At the DFT-PBEsol level, the band of the O-H stretch of weakly hydrogen-bonded OH bonded to Si (the higher in wavenumber of 2 such; 3 modes per cell) at the reacting site before the step Al-O-H* + HfCl4 → Al-O-HfCl3* + HCl (earlier: AlMe3 monomer binds at O-H and loses Me as CH4, then H2O replaces the grafted group's Me with OH, releasing CH4 (twice)) on α-cristobalite SiO2(101) with a single-silanol density of 4.9 nm⁻² (1.6 nm² supercell) (remark: not checked against measurements; rough, from few k-points) shows an integrated IR absorption intensity per cell, summed over both in-plane polarisations of 910 km/mol.